Simulation summary

Ca$_2$GdSbO$_6$ in Pc, No. 7 by r2SCAN meta-GGA => magnitude of the Gd spin magnetic moment with spin-orbit coupling 6.83 Bohr magnetons, spin contribution to the total magnetic moment with SOC 6.97 μB per formula unit
CaPaAsO$_2$ in I4mm, No. 107 by r2SCAN meta-GGA => energy spacing of the two uppermost valence bands 0.00 eV